DFT results

GdYRu2Pd2 (space group Imm2), 1 + 1 superlattice by DFT (PBEsol) → magnetic moment 1.17 Bohr magnetons per atom
Ni6CuAu (space group P2/m), 1 + 1 superlattice by TM → magnetic moment 0.42 Bohr magnetons per atom